- amorphous SiO2 with 4.1 OH per nm², etch step (*O)3Si(OH) + HF(g) + H2O(g) → (*O)3SiF + H2O(g) + H2O(g) (HF replacing OH, with H2O as the proton's relay), at a site where one Si atom starts bonded to O at 1.59, O at 1.61, O at 1.64, O at 1.65 Å, 1.45 nm² cell: transition-state theory on HSE06-D3(BJ)//r2SCAN+rVV10 (remark: r2SCAN+rVV10 missed its lab check on barriers; one patch of a glass that a learned potential made; one site of one small amorphous model; the surface is metastable, as it has a lower form) log10 of the rate constant of crossing the barrier in s⁻¹ (from the adsorbed state, 25 °C) -10.1, log10 of the rate constant of crossing the barrier in s⁻¹ (from the adsorbed state, 250 °C) -0.7, log10 of the rate constant of crossing the barrier in s⁻¹ (from the adsorbed state, 600 °C) 4.2
- hydrogen-covered silicon (001)-2×1 surface with its in-plane lattice parameter changed by −3.0%, reaction H* + H* → H2(g) (recombinative desorption; both atoms leave one Si atom) with both atoms from the first of two neighbouring top atoms that aren't dimerised (SiH-H and SiH-H), 2.22 nm² supercell: transition-state theory on HSE06-D3(BJ)//r2SCAN+rVV10 (remark: r2SCAN+rVV10 missed its lab check on barriers) log10 of the rate constant of crossing the barrier in s⁻¹ (400 °C) 0.0, log10 of the rate constant of crossing the barrier in s⁻¹ (600 °C) 3.4, log10 of the rate constant of crossing the barrier in s⁻¹ (800 °C) 5.6, log10 of the rate constant of crossing the barrier in s⁻¹ (1000 °C) 7.1
- otherwise bare Si$_{0.5}$Ge$_{0.5}$(001)-2×1 surface, biaxially strained by −2.0% to match the in-plane lattice of Si, reaction H* + H* → H2(g) (recombinative desorption) at the two atoms of one dimer (Ge-H and Ge-H), 2.36 nm² supercell: transition-state theory on RPBE//r2SCAN+rVV10 (remark: r2SCAN+rVV10 missed its lab check on barriers; a higher saddle may lie on the way; one random arrangement of the alloy; other bonds change too; the surface rearranged as it relaxed) log10 of the rate constant of crossing the barrier in s⁻¹ (400 °C) 1.0, log10 of the rate constant of crossing the barrier in s⁻¹ (600 °C) 3.9, log10 of the rate constant of crossing the barrier in s⁻¹ (800 °C) 5.8, log10 of the rate constant of crossing the barrier in s⁻¹ (1000 °C) 7.0